Computed values

The (110) surface of rock salt BaSe (space group Fm-3m) (9.3 Å thick film) was studied in r²SCAN, where its calculated smallest direct gap equals 2.484 eV. Experimentally, bulk BaSe (NaCl structure, Fm-3m) has a smallest direct gap of 3.66 eV (2 K, at X).
The (110) surface of Ti<sub>2</sub>PtAu (space group P4/mmm) (8.0 Å thick film) was studied in PBE (remark: doubtful: it includes the strain energy of another functional's geometry), where its surface energy γ equals 1.55 J m⁻².
A sheet of TaNbMo2O11 (space group R3m) (1 layer) was studied in PBE+D3(BJ) (remark: doubtful), where its E<sub>vac</sub> − E<sub>CBM</sub> equals 6.22 eV.
Within PBEsol, a neutral Br vacancy (V<sub>Br</sub>) in Cs<sub>3</sub>RbBr<sub>2</sub>I<sub>2</sub> (space group R-3m) (32-atom simulation cell, with respect to the elemental phases) is found to have an E<sub>f</sub> of 4.05 eV.